Calculated properties

[Stillinger-Weber (force field)] WSe2, ultrathin sheet, under an in-plane biaxial strain of +4%: energy relative to the unstrained cell = 44.78 meV/atom, mean in-plane stress, positive in tension = 5.306 N/m
[non-SCC DFTB (tight binding)] SiO2 (space group P6222), +1.6% biaxial strain in the (11-20) plane: energy relative to the unstrained cell = 4.515 meV/atom, mean in-plane stress, positive in tension = 3.482 GPa
[rev-vdW-DF2] tetragonal MgCu2O3 (space group P4mm), external pressure of 12 GPa (remark: doubtful): density of states within about 0.4 eV of the Fermi level = 0.499 states/eV per atom
[PBE] ZrTi3Si4 (space group P21/m), +1.5% uniaxial strain along [010]: calculated band gap = 0.0 eV